First-principles data

Within r2SCAN meta-GGA, a Zn atom (bonded to 4 O; 3.19 Å from the defect) at interstitial H (charge +1; as a hydroxyl; nearest metals Ga at 2.4 Å, Ga at 2.5 Å, Zn at 2.6 Å, Zn at 2.7 Å and Ga at 2.9 Å) in amorphous In-Ga-Zn oxide (In:Ga:Zn = 1:3:6) (remark: such values missed their lab check; a learned potential made the glass) is found to have a quadrupole coupling C_Q of ⁶⁷Zn of 18.5 MHz and a field-gradient asymmetry η of 0.68. Nb hopping between interstitial positions in NiSi (nickel silicide) [Pnma, orthorhombic] (short axis b, intermediate axis a, long axis c) was studied in r2SCAN meta-GGA (remark: not checked against measurements; the whole cell distorts, so it may depend on the cell's size), where its migration barrier (along [010]) equals 2.50 eV, its migration barrier (within the (001) plane) equals 2.66 eV, its migration barrier (in all three dimensions) equals 2.84 eV, its solution energy at the highest saddle (against bulk Nb) equals 4.99 eV and its migration barrier as a true interstitial, never resting on a host atom's site equals 1.47 eV.